Calculated properties

crystal	case	method	remark	G_rel of the 1st TS (forming Si–O bond, 25 °C, zero at separated reactants) [kJ/mol]
Si-O bond-breaking step in wet etching of low-k SiCOH (modeled by the Si(CH₃)₂F-OSiH₃ cluster) by H₃PO₄ in water	3 additional explicit water molecules, 1 M etchant, associative mechanism	LC-ωPBE-D3(BJ)/SMD//B3LYP-D4	this method missed its lab check; in ωB97M-V/SMD it lies below a neighboring minimum, so is no barrier from that side	75.5